According to rVV10, BeZn3Te4 (I-42m) (remark: doubtful: it includes the strain energy of another functional's geometry) has a ΔHf of -0.37 eV per atom.